Formula & Space group & System & Theory & Remark & Result \\
\hline
gas-phase dissociative ionization e⁻ + GeCl(NMe2) → Ge(NMe2)⁺ + Cl + 2 e⁻ & - & - & CCSD(T)//ωB97X-D3(BJ) & not checked against measurements & thermochemical threshold E$_{th}$(0 K) 10.60 eV \\
free pair of neutral niobium and rhodium atoms & - & collision: head-on, energy: CM frame, electronic state: lowest found & scalar-relativistic PBE0 & not checked against measurements & minimum approach distance at an energy of 1 eV 1.655 angstrom; minimum approach distance at an energy of 3 eV 1.606 angstrom; minimum approach distance at an energy of 10 eV 1.495 angstrom; minimum approach distance at an energy of 30 eV 1.335 angstrom; minimum approach distance at an energy of 100 eV 1.116 angstrom; minimum approach distance at an energy of 300 eV 0.905 angstrom \\
β-Si$_3$N$_4$(0001) surface with 6.0 NH$_2$ groups and 6.0 NH groups per nm² & - & etch step (*N)2SiF2 + HF(g) + MeOH(g) → (*N)SiF3 + *NH + CH3OH(g) (HF breaking the Si-N back bond, with MeOH as the proton's relay; once the site has reacted with 1 HF; the site also has a dative bond to *NH2), 1.50 nm² surface cell & RPBE//r2SCAN+rVV10 & not checked against measurements; a lower adsorbed state, with the proton already passed, may exist & E(slab with both reactants co-adsorbed) − E(slab) − ΣE(isolated molecules) -0.69 eV \\
BaTiSe$_3$ & P6$_3$/mmc & r2SCAN-relaxed structure & LAK & without dispersion, so weakly bound layers or chains may lie too far apart; its Fermi surface is small, so slight doping could change this greatly & resistivity–mean free path product for transport along a, constant-λ approximation 229 ×10⁻¹⁶ Ω m²; ρ₀λ product along c (constant mean free path approximation) 115 ×10⁻¹⁶ Ω m²; constant-mean-free-path ρλ (harmonic mean over the three principal axes) 172 ×10⁻¹⁶ Ω m² \\
the reaction CHOH* → CH* + OH* on Ir(211) & - & - & harmonic transition-state theory on optB88-vdW//rev-vdW-DF2 & the same calculation in rev-vdW-DF2 missed its lab check on barriers & 200 °C forward rate constant, log10(k/s⁻¹) 3.6; 300 °C forward rate constant, log10(k/s⁻¹) 5.1; 400 °C forward rate constant, log10(k/s⁻¹) 6.2; log10 k$_b$ (s⁻¹ per site, unit coverages) at 300 °C -0.8 \\
ordinary Si-Si bond near the interface between SiO$_2$ and Si(001) (model 3) & - & 1.6 Å into the Si from interface 1, total charge 0, reaction: Si-Si + HF → Si-F + H-Si & HSE & one path at one site in one model; an end point may not be fully relaxed; not checked against measurements & activation barrier in the forward direction 1.90 eV; E$_{TS}$ − E$_{FS}$ 2.04 eV; reaction energy (negative = exothermic) -0.14 eV \\
trisilylamine adsorbed on Si(100)-(2×1), with one Cl on each dimer atom & - & coverage 0.85 per nm², intact & r2SCAN+rVV10 & - & smallest interatomic distance between non-bonded adsorbate Si and surface Cl atoms 3.60 angstrom \\
amorphous In-Ga-Zn oxide (In:Ga:Zn = 1:2:1) & - & O atom (bonded to 3 Ga and 1 Zn at 1.84 to 2.27 Å), defect-free, quenched sample 3 & LAK on r2SCAN geometries & such values missed their lab check; a learned potential made the glass & ¹⁷O quadrupolar coupling constant C_Q 3.97 MHz \\